{"compound": "Mg on Ga's site near the interface of amorphous Al2O3 on amorphous InGaZnO4", "system": "0.2 Å into the amorphous InGaZnO4 from interface 2, at a site bonded to 5 O", "method": "r2SCAN meta-GGA", "remark": "one site in one model; a metastable level in HSE06; the glass itself may hold the carrier; the same calculation in HSE06 missed its lab check", "transition level above valence band of amorphous InGaZnO4 (0/-1) [eV]": 0.81}
{"compound": "C on O's site near the interface of amorphous SiO2 on amorphous InGaZnO4 (model 2)", "system": "3.4 Å into the amorphous InGaZnO4 from interface 2", "method": "HSE06 hybrid DFT", "remark": "one site in one model; one charge is only metastable; the glass itself may hold the carrier; the defect moves or rebonds away from this site; includes a wider rearrangement of the stack; an unsure charge correction; its depth differs with its charge; this method missed its lab check", "transition level above valence band of amorphous InGaZnO4 (+6/+5) [eV]": 3.40}
{"compound": "oxygen interstitial close to the amorphous HfO2/amorphous InGaZnO4 interface", "system": "1.1 Å into the amorphous HfO2 from interface 2, bonded to 1 Hf + 1 O + 1 Zn at charge +2, bonded to 3 Hf at charge -2", "method": "HSE06 hybrid DFT", "remark": "one site in one model; its depth differs with its charge; this method missed its lab check", "transition level above valence band of amorphous InGaZnO4 (+2/0) [eV]": 1.18, "transition level below conduction band of amorphous InGaZnO4 (+2/0) [eV]": 1.44, "transition level above valence band of amorphous HfO2 (+2/0) [eV]": 0.68, "transition level below conduction band of amorphous HfO2 (+2/0) [eV]": 4.87}